First-principles data

Calculations on ordered Ge0.5Si0.5O2 in P21/c with DFT (PBEsol) yield an average volume per atom of 8.6 A^3/atom.

Calculations on MnFe2Ni3 in Pmma (+1.5% uniaxial strain along [001]) with DFT (PBE) yield an average volume per atom of 11.4 A^3/atom.

Calculations on MgZnO2 in R-3m with rigid-ion Morse (force field) yield an average volume per atom of 9.3 A^3/atom.

With DFT (PBEsol), we obtain for Ba2SnTiO6 in P4/mmm (at 3 GPa) an average volume per atom of 13.1 A^3/atom.